{"compound": "VRuB", "space_group": "P-62m", "method": "DFT (r2SCAN)", "interband ε_2 averaged over 800–2500 nm": 31}
{"compound": "Ca2Ni2GeSi", "space_group": "P4mm", "method": "DFT (r2SCAN)", "interband ε_2 averaged over 800–2500 nm": 17}
{"compound": "HfNi4Ga3", "space_group": "P4/mmm", "method": "DFT (r2SCAN)", "interband ε_2 averaged over 800–2500 nm": 26}
{"compound": "V9Cu", "space_group": "Cmmm", "method": "DFT (r2SCAN)", "interband ε_2 averaged over 800–2500 nm": 35}
{"compound": "Ti2CuSn", "space_group": "P4/mmm", "method": "DFT (r2SCAN)", "interband ε_2 averaged over 800–2500 nm": 32}
{"compound": "Re2N", "space_group": "P6_3/mmc", "method": "DFT (r2SCAN)", "interband ε_2 averaged over 800–2500 nm": 21}
{"compound": "B27 HfB", "method": "DFT (r2SCAN)", "interband ε_2 averaged over 800–2500 nm": 12}
{"compound": "TiFe3Rh4", "space_group": "P4/mmm", "method": "DFT (r2SCAN)", "interband ε_2 averaged over 800–2500 nm": 28}
{"compound": "Sc3ZrCo4", "space_group": "P4/mmm", "method": "DFT (r2SCAN)", "interband ε_2 averaged over 800–2500 nm": 11}
{"compound": "Hf2PdSi2", "space_group": "Immm", "method": "DFT (r2SCAN)", "interband ε_2 averaged over 800–2500 nm": 24}
{"compound": "FePd4Cu4", "space_group": "I4/mmm", "method": "DFT (r2SCAN)", "interband ε_2 averaged over 800–2500 nm": 35}
{"compound": "Y3IrPt2In3", "space_group": "P-62m", "method": "DFT (r2SCAN)", "interband ε_2 averaged over 800–2500 nm": 30}